First-principles data

When an O atom (bonded to 2 In and 2 Ga; 3.41 Å from the defect) at interstitial H (charge +1; as a hydroxyl; nearest metals Ga at 2.5 Å, In at 2.6 Å, Ga at 2.6 Å, In at 2.7 Å and In at 2.9 Å) in a-In-Ga-O (cation ratio In:Ga = 1:2) is calculated with r2SCAN (remark: not checked against measurements; a learned potential made the glass; without the cell's charged background, about 0.2 eV higher per unit of positive charge; with the core hole its sign may differ), the O 1s XPS binding energy shift (initial-state approximation) referenced to the mean of all O sites in the defect-free film is 0.64 eV and the initial-state chemical shift of the O 1s XPS binding energy from the same atom's defect-free value is 0.28 eV.

When a Si atom (in C4H13N2Si; bonded to H and 2 N, and to Ge of the surface) of the adsorbed product of the step SiH(NMe2)3 → SiH(NMe2)2* + NMe2* on bare Ge(100), with buckled dimers (p(2×2)) (coverage 0.78 per nm²) is calculated with HSE06 ΔSCF on r2SCAN+rVV10 geometries (remark: its lab check passed, but had no case like this; the product may have lower forms), the Si 2p3/2 binding energy (referenced to the vacuum level of the adsorbate-free surface, calibrated to one measured line) is 105.87 eV.

We ran DD-r2SCAN on Hf-site Rh in HfZrO4 (Pc, monoclinic) (net spin 1 μB at charge 0 and 0 μB at charge -1) (remark: the host also self-traps holes; such barriers missed their lab check, and real ones can be far lower) and found that its Marcus-theory energy barrier to hole capture, initial charge -1 is 0.48 eV.

We ran HSE06 on Mg on Si's site next to P on Si's site in 4H-SiC (P63mc) (4H polytype, charge 0, spin 1/2, on the quasi-cubic site of Si and the quasi-cubic site of Si, about C1 symmetry, nucleus: C with 4 Si at 1.88 to 1.90 Å, 2.87 Å from the atom with the most spin) and found that its carbon-13 contact hyperfine coupling is 15.9 MHz, its ¹³C anisotropic hyperfine parameter b (A∥ = a + 2b) is 6.36 MHz, its local spin population from Voronoi analysis is 0.057 electrons, its s-orbital spin population in the atom's PAW sphere is 0.003 electrons and its p-orbital spin population in the atom's PAW sphere is 0.034 electrons.

We ran HSE06 on r2SCAN geometries on an O atom (bonded to 2 In and 2 Zn; to 3 In and 1 Zn without the defect; 2.80 Å from the defect) at interstitial H (charge -1; as a hydroxyl; nearest metals Ga at 2.3 Å, Zn at 2.6 Å, In at 2.7 Å, Ga at 2.7 Å and Ga at 3.0 Å) in In-Ga-Zn oxide (amorphous, 3:2:1 metal atomic ratio) (remark: such values missed their lab check; a learned potential made the glass; it may ionize in a larger cell; metals trap two of the electrons, and in HSE06 such forms are almost never as stable as charge +1) and found that its nuclear quadrupole coupling constant C_Q of ¹⁷O is 2.92 MHz.

When an O atom (bonded to 2 In and 2 Zn; 3.80 Å from the defect) at an O vacancy (charge +2; the missing O was bonded to 2 In and 2 Zn; nearest metals Zn at 2.1 Å, In at 2.3 Å, In at 2.3 Å, Zn at 2.4 Å and Zn at 3.5 Å) in In-Ga-Zn oxide (amorphous, 2:1:3 metal atomic ratio) is calculated with r2SCAN (remark: not checked against measurements; a learned potential made the glass; without the cell's charged background, about 0.2 eV higher per unit of positive charge; with the core hole its sign may differ), the O 1s XPS binding energy shift (initial-state approximation) referenced to the mean of all O sites in the defect-free film is -0.05 eV and the initial-state chemical shift of the O 1s XPS binding energy from the same atom's defect-free value is -0.09 eV.

We ran r2SCAN-D4/SMD//B3LYP-D4 on HF2⁻-mediated Si–O bond scission in the SiO2 model cluster SiF3-OSiH3 in water (1 further explicit water, etchant at 1 mol/L, associative path) (remark: this method missed its lab check; with so few waters the separated reactants lie too high, so the etchant seems too reactive) and found that its free energy of intermediate 1 (adduct) at 25 °C with respect to the separated reactants is -24.6 kJ mol⁻¹, its Gibbs energy of the Si–O bond-forming transition state (TS2) at 25 °C measured from the reactants at infinite separation is -2.4 kJ mol⁻¹, its ΔG(separated reactants → adduct Int2) at 25 °C is -13.7 kJ mol⁻¹, its G_rel of TS3 (breaking Si···O bond, 2 H transfers, zero at separated reactants, 25 °C) is 1.7 kJ mol⁻¹ and its ΔG(separated reactants → product complex) at 25 °C is -35.9 kJ mol⁻¹.

When NH3* dissociation to NH2* + H* on F/Ir(211) with 14.6 F atoms/nm² (1.09 nm² cell) is calculated with r2SCAN+rVV10//rev-vdW-DF2 (remark: the same calculation in rev-vdW-DF2 missed its lab check on clean surfaces' barriers; the layer rearranges into a lower form than its reference; the layer rearranges into a higher form than its reference, and a lower one may exist; the layer has a lower arrangement that the search missed; the barrier may be too high, as the path starts above the reactants' lowest state; the surface itself rearranges), the reverse reaction barrier with respect to separately adsorbed products is 1.35 eV.

When the reaction N2H4(g) → NH2* + NH2* (dissociative adsorption; NH2 goes to the N atom and NH2 to the In atom) at two bonded surface atoms (bare In and bare N) on adsorbate-free InN(11-20) (1.40 nm² cell) is calculated with r2SCAN+rVV10, the r(N-N), bond formed, in the product geometry is 1.46 Å and the bond distance of the new N-In bond in the product state is 2.09 Å.

We ran LC-ωPBE-D3(BJ)/SMD//B3LYP-D4 on the water-phase oxidation of Ge-H in the SiGe model cluster GeH(SiH3)2-H by H2O2 with HF (3 further explicit waters, etchant at 1 mol/L, its parts already together, one-step oxidation) (remark: this method missed its lab check; the change with temperature is unreliable; B3LYP-D4 and ωB97M-V disagree, so the saddle may be misplaced; ωB97M-V's barriers for Ge and SiGe are far above those from measured etch rates) and found that its log10(k_Eyring/s⁻¹) per bond at 80 °C with 1 mol/L pre-associated etchant is -13.2.

When a bilayer of ZrSSe (S-Zr-Se from the bottom) on GaSe sliding from AbbA BcA to AbbA CaB stacking (sites lettered from the bottom, anions in capitals, strained to a common lattice) is calculated with LDA (remark: not checked against measurements), the peak interlayer shear stress (out of AbbA BcA stacking) is 399 MPa.

When B-site Al neighboring a N antisite on the B site in hexagonal BN (at the measured lattice, charge +2, C1 symmetry) is calculated with PBEsol, the mean separation of the defect's nitrogen atom from 2 neighbouring nitrogen atoms is 1.325 Å.

We ran harmonic transition-state theory on RPBE//rev-vdW-DF2 on the reaction HfCp(NH)Cl3* → HfCpCl3* + NH* on Hf/N-terminated HfN(100) and found that its lg(k_fwd/s⁻¹) at 200 °C is -11.6, its lg(k_fwd/s⁻¹) at 300 °C is -7.4, its lg(k_fwd/s⁻¹) at 400 °C is -4.5 and its log10 of the reverse rate constant in s⁻¹ at 300 °C, per site at unit coverages is 6.8.

When O-site C neighboring an O vacancy in monoclinic HfO2 (P2_1/c, monoclinic) (on the O site with 4 Hf neighbours at a mean 2.20 Å and the O site with 3 Hf neighbours at a mean 2.08 Å, net spin 0 μB at charge +2 and 1 μB at charge +1, in a metastable form at charge +2) is calculated with HSE06 + one-dimensional multiphonon theory (remark: one charge is never the lowest (negative U); a lower electronic state was found; the carrier changes its orbital on the way; one vibration describes it poorly; from an extrapolated curve; near or past the s-wave limit, so it only shows fast capture; such values missed their lab check badly, and real capture can be far faster), the direct MPE electron capture cross section at room temperature (initial charge +2) is 2.2e-13 cm², the direct MPE electron capture cross section at 150 K (initial charge +2) is 4.7e-13 cm², the direct MPE electron capture cross section at 450 K (initial charge +2) is 1.3e-13 cm², the electron capture coefficient C_n at room temperature by direct multiphonon capture, initial charge state +2 is 2e-06 cm³/s and the local Arrhenius activation energy of the electron-capture cross-section σ_n at about 300 K, trap charge +2 before capture is -0.03 eV.

When a Zn atom (bonded to 5 O; to 4 O without the defect; 3.92 Å from the defect) at an O vacancy holding one H (charge +1; as H on metal; the missing O was bonded to 1 In, 1 Ga and 1 Zn; nearest metals Zn at 1.8 Å, In at 2.0 Å, Ga at 2.5 Å, Ga at 3.3 Å and In at 3.7 Å) in a-InGaZnO4 obtained at a quenching rate of 3 K ps⁻¹ is calculated with r2SCAN (remark: not checked against measurements; a learned potential made the glass; without the cell's charged background, about 0.2 eV higher per unit of positive charge; with the core hole its sign may differ), the Zn 1s XPS binding energy shift (initial-state approximation) referenced to the mean of all Zn sites in the defect-free film is -0.39 eV and the initial-state chemical shift of the Zn 1s XPS binding energy from the same atom's defect-free value is -0.38 eV.

We ran r2SCAN on an O atom (bonded to 1 Hf at 2.05 Å and 2 W at 2.07 to 2.14 Å; 0.1 Å from the defect's centre; 1.4 Å outside the electrode's outer plane that the polarization points away from) at an O vacancy (1.4 Å outside the electrode's outer plane that the polarization points away from) in a stack of orthorhombic Hf0.5Zr0.5O2 between W(001) electrodes with 6.0 more O per nm² (remark: one small model of the interface; the stack has a lower, rebuilt form; atoms move off their sites; the defect has rebonded away from its first site) and found that its ground-state Bader charge of O is -1.29 e.